Computed values

formula, symmetry, case, theory, remark, result
"InGaZnO4 (amorphous, low density, 4.75 g/cm³)", -, "O atom (bonded to 3 In and 1 Ga; 3.29 Å from the defect) at an O vacancy (charge +2; the missing O was bonded to 1 In, 1 Ga and 1 Zn; nearest metals Zn at 2.3 Å, In at 3.3 Å, Ga at 3.3 Å and In at 3.6 Å)", r2SCAN, such values missed their lab check; a learned potential made the glass, quadrupole coupling C_Q of ¹⁷O -4.07 MHz; field-gradient asymmetry η 0.28
the gas-phase dissociation BHMeCl⁺ → BHMe⁺ + Cl, -, -, ωB97M-V//ωB97X-D3(BJ), not checked against measurements, dissociation energy at 0 K 1.62 eV
fragmentation of surface-bound Al(N(CH3)2)Br2 into AlBr2 and N(CH3)2 adsorbates on the aluminum-terminated (110) facet of Al3Ti, -, -, harmonic transition-state theory on rev-vdW-DF2, this method missed its lab check on barriers, "log10 of the forward rate constant in s⁻¹ (200 °C) 4.3; log10 of the forward rate constant in s⁻¹ (300 °C) 6.0; log10 of the forward rate constant in s⁻¹ (400 °C) 7.1; log10 of the backward rate constant in s⁻¹ (300 °C, per site at unit coverages) 7.6; log10 of the reaction probability per collision from the gas (300 °C) 0.0"
hexagonal Ni3N, P6322, r2SCAN structure, LAK + Boltzmann transport with a constant mean free path, the same calculation in r2SCAN missed its lab check; so anisotropic that a polycrystal's value can lie far from the mean, ordinary weak-field Hall coefficient at 295 K (negative if electron-like) (field along a) 2.70 ×10⁻¹⁰ m³/C; ordinary weak-field Hall coefficient at 295 K (negative if electron-like) (field along c) 5.57 ×10⁻¹⁰ m³/C; ordinary weak-field Hall coefficient at 295 K (negative if electron-like) (averaged over directions) 3.66 ×10⁻¹⁰ m³/C
amorphous SiO2 with 4.1 OH per nm², -, "reaction C4H7O2* + H* → C3H8 + CO2* at a full inhibitor layer of butanoic acid (bound by nPrCOOH + OH* → C4H7O2* + H2O; 3.4 per nm²), 1.45 nm² cell", r²SCAN+rVV10, this method missed its lab check on layers' densities and losses; one patch of a glass that a learned potential made; the gaseous product is hardly bound there; the slab has a lower form, reaction energy (to the adsorbed products) 2.78 eV
"In-Ga-Zn oxide (amorphous, 2:1:1 metal atomic ratio)", -, "O atom (bonded to 1 In, 1 Ga and 2 Zn; 2.96 Å from the defect) at an O vacancy holding one H (charge +1; as H on metal; the missing O was bonded to 1 In, 1 Ga and 1 Zn; nearest metals Zn at 1.7 Å, In at 2.1 Å, Ga at 2.5 Å, Ga at 3.0 Å and Zn at 3.6 Å)", r2SCAN, "not checked against measurements; a learned potential made the glass; includes a lasting rearrangement of the glass; without the cell's charged background, about 0.2 eV higher per unit of positive charge; with the core hole its sign may differ", initial-state O 1s binding-energy shift (relative to its element's mean in the defect-free film) 0.03 eV; initial-state O 1s binding-energy shift (relative to the same atom without the defect) 0.36 eV
gaseous SiCl3(OAc), -, name: (acetato)trichlorosilane, binary-encounter-Bethe (BEB) theory on Hartree-Fock orbitals with an ωB97M-V threshold, not checked against measurements, peak total electron-impact ionization cross section 17.4 Å²; electron energy at the peak of the ionization cross section 80 eV
an isolated pair of neutral He and Zr atoms, -, "lowest electronic state found, relative to the separate atoms", scalar-relativistic CCSD(T), not checked against measurements, interaction energy (0.7 Å apart) 75.44 eV; interaction energy (0.8 Å apart) 48.23 eV; interaction energy (0.9 Å apart) 31.71 eV; interaction energy (1 Å apart) 21.03 eV; interaction energy (1.1 Å apart) 13.90 eV; interaction energy (1.2 Å apart) 9.096 eV
amorphous TiO2 film surface with an areal OH density of 4.1/nm², -, "reaction O-H* + Hf(NMe2)4 → O-Hf(NMe2)3* + HNMe2 (Hf(NMe2)4 = tetrakis(dimethylamido)hafnium) at a full inhibitor layer of bis(dimethylamino)dimethylsilane (bound by SiMe2(NMe2)2 + H* → SiC4H12N* + C2H7N; 2.0 per nm²), less one molecule per cell,, 1.46 nm² cell", optB88-vdW//r²SCAN+rVV10, not checked against measurements; an unconfirmed saddle; one patch of a glass that a learned potential made, "transition-state energy (relative to the separated reactants) -1.40 eV; activation barrier (from the adsorbed state) 0.70 eV; shift of the transition-state energy by the inhibitor (inhibited less uninhibited surface, each at its best site) 0.77 eV"
gas-phase dissociation Te(NHMe)2⁻ → Te(NHMe) + NHMe⁻, -, -, ωB97M-V//ωB97X-D3(BJ), not checked against measurements, dissociation energy at 0 K 1.81 eV
fcc Ir, Fm-3m, "F migration by the interstitial mechanism, path: the lowest for long-range travel", PBEsol, this method missed its lab check, migration barrier at a hydrostatic volume change of -1.5% 1.274 eV; migration barrier at a hydrostatic volume change of +1.5% 1.278 eV; migration barrier at -2% biaxial strain in the (111) plane in the most favourable orientation 1.138 eV; migration barrier at +2% biaxial strain in the (111) plane in the most favourable orientation 1.223 eV; migration barrier at -1% strain under uniaxial stress along [100] in the most favourable orientation 1.242 eV; migration barrier at +1% strain under uniaxial stress along [100] in the most favourable orientation 1.251 eV
polar orthorhombic (Pca21) Hf0.5Zr0.5O2 with N on 1.56% of the anion sites and F on 1.56% of the anion sites, -, "stress-free, one quasi-random Hf16Zr16O62NF cell, single domain, axis 1 the long one and 3 along the polarization as counted from fluorite", r2SCAN, not checked against measurements, piezoelectric constant e33 -1.24 C/m²; piezoelectric constant e31 -1.81 C/m²; piezoelectric constant e32 -1.60 C/m²; piezoelectric constant e15 -0.30 C/m²; piezoelectric constant e24 0.65 C/m²
gas-phase reaction of TaF5 with HN(CH3)2 to form Ta(N(CH3)2)F4 by proton transfer and HF elimination, -, -, transition-state theory with Eckart tunneling on ωB97M-V//ωB97X-D3(BJ), this method missed its lab check on rates; the pair may be trapped as a complex, "log10 of the reaction probability per collision (100 °C, high-pressure limit) -10.1; log10 of the reaction probability per collision (200 °C, high-pressure limit) -8.9; log10 of the reaction probability per collision (300 °C, high-pressure limit) -8.0; log10 of the reaction probability per collision (400 °C, high-pressure limit) -7.4"
orthorhombic HfO2, Pca21, "H_i, charge 0, spin 1/2, about C1 symmetry, nucleus: Hf with 7 O at 2.05 to 2.22 Å, 4.6 Å from the atom with the most spin", PBEsol on HSE06 geometries, this charge is never the stable one; the electron may be partly the host's own, net spin on the atom (in its Voronoi cell) 0.018 electrons
"In-Ga-Zn oxide (amorphous, 1:3:2 metal atomic ratio)", -, "Ga atom (bonded to 4 O; 2.71 Å from the defect) at interstitial H (charge -1; as a hydroxyl; nearest metals Zn at 2.4 Å, In at 2.7 Å, Ga at 2.7 Å, Zn at 2.7 Å and In at 2.8 Å)", r2SCAN, "not checked against measurements; a learned potential made the glass; metals trap two of the electrons, and in HSE06 such forms are almost never as stable as charge +1; includes a lasting rearrangement of the glass; without the cell's charged background, about 0.2 eV higher per unit of positive charge; with the core hole its sign may differ", initial-state Ga 1s binding-energy shift (relative to its element's mean in the defect-free film) 0.27 eV; initial-state Ga 1s binding-energy shift (relative to the same atom without the defect) 0.09 eV
"O-precovered Ru(0001) (0.25 ML, hcp sites, 2×2)", -, "C atom (bonded to 3 H and Al) of intact adsorbed AlMe3, coverage 0.99 per nm²", r²SCAN ΔSCF on r²SCAN+rVV10 geometries, "its lab check passed, but had no case like this; partly dissociated, with a bond stretched by over 18%; at best metastable, as a reacted form is lower", "core-level C 1s binding energy (from the Fermi level, calibrated to one measured line) 283.33 eV"